First-principles data

Crystal & Space group & System & Functional & Remark & Classical h⁺ capture barrier (CCD curve crossing, q$_{initial}$ = 0) [eV] & Nonradiative hole capture barrier in the Marcus approximation, charge state 0 before capture [eV] \\
\hline
beta-Ga2O3 & C2/m & Al on Ga's site next to a vacancy of O, on the Ga site with 6 O neighbours at a mean 2.00 Å and the O site with 3 Ga neighbours at a mean 1.87 Å, net spin 1 μB at charge +1 and 0 μB at charge 0, in a metastable form at charge +1 & HISS & one charge is never the lowest (negative U); the pair isn't bound at some charges; the host also self-traps holes; such barriers missed their lab check, and real ones can be far lower & 0.39 & 0.23 \\